compound & symmetry & case & theory & remark & principal component of A(¹⁷O) with the smallest absolute value [MHz] & oxygen-17 hyperfine interaction tensor eigenvalue with the middle absolute value [MHz] & ¹⁷O principal hyperfine coupling constant (largest in magnitude) [MHz] & A$_{iso}$^core(¹⁷O) [MHz] \\
\hline
monoclinic HfO2 & P21/c & Fe on Hf's site, charge -1, spin 5/2, about C1 symmetry, nucleus: O with 2 Hf at 2.02 to 2.03 Å and 1 Fe at 2.06 Å, 2.06 Å from the atom with the most spin & HSE06 & - & -6.88 & -8.24 & -18.5 & 3.29 \\
alpha-quartz SiO$_2$ & P3$_2$21, no. 154 & $\mathrm{Ge_{Si}}$–$\mathrm{Ge_{Si}}$, charge -1, spin 1/2, about C1 symmetry, nucleus: O with 1 Si at 1.59 Å and 1 Ge at 1.85 Å, 1.85 Å from the atom with the most spin & HSE06 & this charge is never the stable one & -106 & -106 & -181 & 19.1 \\
InGaZnO4 & P2/m & Zn on Ga's site next to Zn on Ga's site, Ga and Zn ordered in rows, charge 0, spin 1, about C2h symmetry, nucleus: O with 1 Ga at 1.88 Å and 3 Zn at 1.95 to 2.20 Å, 2.8 Å from the atom with the most spin, mean of 4 alike & HSE06 & - & 1.01 & 1.08 & -7.95 & 2.31 \\
alpha-Al$_2$O$_3$ & R$\bar{3}$c, no. 167 & $\mathrm{v_{Al}}$, charge +1, spin 1, about C1 symmetry, nucleus: O with 4 Al at 1.86 to 2.07 Å, 2.28 Å from the atom with the most spin & HSE06 & the state is in doubt & -5.19 & -5.31 & -44.1 & 10.6 \\
zincite (ZnO) & - & $\mathrm{Sn_{Zn}}$–$\mathrm{v_{Zn}}$, charge +2, spin 1, about Cs symmetry, nucleus: O with 4 Zn at 1.95 to 1.99 Å, 3.0 Å from the atom with the most spin, mean of 2 alike & HSE06 & - & 0.84 & 0.88 & -8.95 & 2.73 \\